Calculated properties

CHCCHO(ads) → CHCCO(ads) + H(ads) on the Cu(111) surface
functional: r²SCAN+rVV10//rev-vdW-DF2
remark: not checked against measurements
ΔE of reaction with adsorbates at infinite separation: 0.33 eV

parallel bilayer of BN midway between Ab Bc and Ab Ca stacking, under a vertical pressure of 4 GPa, sites lettered from the bottom, anions in capitals
functional: optB86b-vdW
remark: not checked against measurements; sensitive to the choice of valence shells
energy (enthalpy) relative to Ab Bc stacking: 9.24 meV per unit cell
vdW gap d_vdW (atomic plane to atomic plane): 3.055 Å

zinc-blende Ge₀.₅Si₀.₅ in F4̄3m, Sn substituting for Si (Sn_{Si})
functional: DFT-r2SCAN
Bader charge of the Sn atom in charge state 0: 0.34 e

amorphous In-Ga-Zn-O (In:Ga:Zn = 2:1:2), In atom (neighbours O at 2.16, 2.16, 2.16, 2.18, 2.27 and 2.38 Å; nearest metal Ga at 2.97 Å; 2.6 Å from the defect) at interstitial H (charge +1; as a hydroxyl; nearest metals In at 2.6 Å, In at 2.7 Å, Zn at 2.7 Å, Zn at 2.8 Å and Zn at 3.0 Å)
functional: LAK ΔSCF on r²SCAN geometries
remark: not checked against measurements; a learned potential made the glass; without the cell's charged background, about 0.2 eV higher per unit of positive charge
indium 3d core-level binding energy minus its mean value in the film without defects: 0.25 eV

gas-phase dissociative ionization e⁻ + SiF(OMe) → SiF⁺ + OCH3 + 2 e⁻
functional: r²SCAN-D4//ωB97X-D3(BJ)
remark: not checked against measurements
thermochemical threshold at 0 K: 12.30 eV

Ru(0001), with a full layer of H in fcc hollows, N atom (bonded to 2 C and Zr; one of 3 alike) of intact adsorbed Zr(NMe2)4, coverage 0.99 per nm²
functional: RPBE ΔSCF on r²SCAN+rVV10 geometries
remark: its lab check passed, but had no case like this; partly dissociated, with a bond stretched by over 18%; a bond of the surface opens; the hole is probably overscreened in this small cell; a charge-transfer final state, so the main line may lie higher
N 1s binding energy (referenced to the Fermi level, calibrated to one measured line): 397.60 eV

isolated neutral Sr–Au diatomic system, lowest electronic state found, relative to the separate atoms
functional: scalar-relativistic Hartree-Fock
remark: not checked against measurements
pair potential V(r) at r = 1.4 Å: 45.36 eV
pair potential V(r) at r = 1.5 Å: 30.38 eV
pair potential V(r) at r = 1.6 Å: 20.44 eV
pair potential V(r) at r = 1.8 Å: 9.314 eV
pair potential V(r) at r = 2 Å: 4.008 eV
pair potential V(r) at r = 2.2 Å: 1.293 eV

SiHI₃_ad → SiI₃_ad + H_ad on IrSi (011) (Si-terminated, axes b < a < c)
functional: optB88-vdW//rev-vdW-DF2
remark: the same calculation in rev-vdW-DF2 missed its lab check; the path may rise further; it probably has a faster way to split; only an estimate, as no saddle converged; a reactant or product has no intact minimum; further bonds break past the saddle
apparent activation energy relative to the gas-phase reactant: -0.97 eV

reaction in water of the H₂F₃⁻ anion with the silicon nitride model compound SiF₃-N(SiH₃)₂ to break the Si–N bond, 3 further explicit waters, etchant at 1 mol/L, associative path
functional: ωB97M-V/C-PCM//B3LYP-D4
remark: this method missed its lab check
ΔGRC relative to isolated reactants (T = 25 °C): 33.1 kJ mol⁻¹
free energy of the Si–F bond-forming transition state TS1 relative to the isolated reactants at 25 °C: 33.9 kJ mol⁻¹
relative free energy ΔG of the adduct IM1 at 25 °C (separated reactants taken as zero): -7.9 kJ mol⁻¹
Gibbs energy change from the separated reactants to transition state 2 (formation of the Si–F bond accompanied by hydrogen transfer) at 25 °C: 17.3 kJ mol⁻¹
G(INT2, adduct) − G(separated reactants) at 25 °C: 8.8 kJ mol⁻¹
ΔG‡ of TS3 (step with 3 H transfers) with respect to the separated reactants at 25 °C: 24.7 kJ mol⁻¹

TiHI₃ adsorbed on Al-terminated γ-TiAl(110)
functional: optB88-vdW//rev-vdW-DF2
remark: the same calculation in rev-vdW-DF2 missed its lab check
formation energy with Ti(s), HI(g) and H₂(g) as reference states: -6.16 eV

NH₄⁺-assisted cleavage by F⁻ of the Ge–Si bond in a Ge(SiH₃)(OH)₂-SiH₃ cluster representing SiGe in water, 3 further explicit waters, etchant at 1 mol/L, its parts already together, associative path
functional: ωB97M-V/C-PCM//B3LYP-D4
remark: this method missed its lab check; ωB97M-V's barriers for Ge and SiGe are far above those from measured etch rates
largest free energy barrier at 25 °C measured from the reactants or any preceding minimum: 129.7 kJ mol⁻¹
common logarithm of the transition-state theory (TST) rate per bond per second with 1 molar pre-associated etchant at 25 °C: -9.9

a-InGaZnO₄ (cooling rate 3 K/ps), O atom (neighbours In at 2.06 Å (which has 5 O), In at 2.12 Å (5 O), In at 2.20 Å (6 O); 2.49 Å from the defect) at interstitial H (charge -1; as H on metal; nearest metals Zn at 1.7 Å, In at 1.8 Å, In at 2.8 Å, Ga at 3.3 Å and Zn at 3.5 Å)
functional: DFT-r2SCAN
remark: not checked against measurements; a learned potential made the glass; usually not the lowest form at this charge; without the cell's charged background, about 0.2 eV higher per unit of positive charge; with the core hole its sign may differ
initial-state O 1s core-level binding energy shift relative to the O average in the defect-free film: 0.10 eV
defect-induced initial-state shift in the O 1s binding energy of the same atom: -0.68 eV